We ran HSE06 hybrid DFT on MgAsS3 (space group C2/m) and found that its calculated band gap is 3.21 eV.
We ran r2SCAN+D4 on NbO₂Cl (space group Pnma, orthorhombic) and found that its lowest optical vibration is 18 cm⁻¹, its highest vibration at Γ, with the longitudinal shift is 948 cm⁻¹, its total width of the hyperbolic ranges is 610 cm⁻¹ and its lowest polar vibration is 207 cm⁻¹.
We ran r2SCAN meta-GGA on NaTa2Se4 (space group Imm2) and found that its density is 7.19 g/cm³, its cohesive energy is 4.94 eV/atom and its states at Fermi level is 0.45 per eV per atom.
We ran r2SCAN+rVV10 on Rb₂SnBr₄ (space group Cmce, orthorhombic) (remark: or more) and found that its hole mass in the heaviest direction is 50 mₑ.